{"compound": "c-boron nitride", "system": "(O_N + v_B) complex, charge +1, spin 3/2, about C3v symmetry, nucleus: N with 4 B at 1.56 to 1.57 Å, 2.41 Å from the atom with the most spin, mean of 6 alike", "method": "PBEsol on HSE06 geometries", "remark": "a state with opposed spins is lower; not HSE06's ground state", "¹⁴N isotropic hyperfine coupling constant [MHz]": 2.03, "axial part b of the ¹⁴N hyperfine interaction (A∥ = a_iso + 2b) [MHz]": 0.97, "quadrupolar coupling constant CQ for nitrogen-14 [MHz]": 0.30, "Voronoi atomic spin population ρ [electrons]": 0.051}
{"compound": "sinoite (disilicon dinitride oxide)", "system": "(C_N + N_O) complex, charge -1, spin 1/2, about C1 symmetry, nucleus: N with 3 Si at 1.72 to 1.73 Å, 2.87 Å from the atom with the most spin", "method": "DD-PBE0 on HSE06 geometries", "¹⁴N isotropic hyperfine coupling constant [MHz]": 5.93, "axial part b of the ¹⁴N hyperfine interaction (A∥ = a_iso + 2b) [MHz]": 1.11, "quadrupolar coupling constant CQ for nitrogen-14 [MHz]": -2.26, "Voronoi atomic spin population ρ [electrons]": 0.020}
{"compound": "wurtzite aluminum nitride", "system": "point defect Hg_Al, charge 0, spin 1/2, about C3v symmetry, nucleus: N with 3 Al at 1.89 Å and 1 Hg at 2.27 Å, with the most spin", "method": "DD-PBE0 on HSE06 geometries", "¹⁴N isotropic hyperfine coupling constant [MHz]": 15.6, "axial part b of the ¹⁴N hyperfine interaction (A∥ = a_iso + 2b) [MHz]": 26.7, "quadrupolar coupling constant CQ for nitrogen-14 [MHz]": 5.33, "Voronoi atomic spin population ρ [electrons]": 0.539}
{"compound": "α-gallium nitride", "system": "(Ca_Ga + Mn_Ga) complex, charge +1, spin 1, about Cs symmetry, nucleus: N with 1 Mn at 1.82 Å and 3 Ga at 2.02 to 2.03 Å, 1.82 Å from the atom with the most spin, mean of 2 alike", "method": "r2SCAN on HSE06 geometries", "remark": "in a test radical the isotropic part was over 25% off the all-electron value", "¹⁴N isotropic hyperfine coupling constant [MHz]": -1.29, "axial part b of the ¹⁴N hyperfine interaction (A∥ = a_iso + 2b) [MHz]": -1.55}
{"compound": "HfZrO4", "space_group": "Pc", "system": "N on O's site next to Sr on Hf's site, polar orthorhombic phase, Hf and Zr in alternate (001) planes, charge +2, spin 1/2, on the O site with 2 Hf and 1 Zr at a mean 2.11 Å, about C1 symmetry, nucleus: N with 2 O at 1.32 to 1.35 Å, 1 Zr at 2.23 Å, 1 Sr at 2.53 Å and 1 Hf at 2.65 Å, part of the defect and with the most spin", "method": "PBEsol on HSE06 geometries", "¹⁴N isotropic hyperfine coupling constant [MHz]": 19.8, "axial part b of the ¹⁴N hyperfine interaction (A∥ = a_iso + 2b) [MHz]": 30.0, "quadrupolar coupling constant CQ for nitrogen-14 [MHz]": 4.78, "Voronoi atomic spin population ρ [electrons]": 0.500}
{"compound": "β-silicon nitride", "system": "point defect Pd_Si, charge -2, spin 1, about Cs symmetry, nucleus: N with 2 Si at 1.66 Å and 1 Pd at 2.05 Å, 2.05 Å from the atom with the most spin", "method": "r2SCAN on HSE06 geometries", "remark": "in a test radical the isotropic part was over 25% off the all-electron value", "¹⁴N isotropic hyperfine coupling constant [MHz]": 23.3, "axial part b of the ¹⁴N hyperfine interaction (A∥ = a_iso + 2b) [MHz]": 3.26}